vdW-DF3-opt2 gives C2H8MgN2O4Te2 (P21/c, No. 14) (under 8 GPa pressure) a computed direct gap Eg,dir of 2.390 eV.
r²SCAN predicts that Hf3NbC2Si2 (P-6m2, No. 187) has a density of states N(E) averaged over approximately EF ± 0.4 eV of 0.376 states/eV per atom.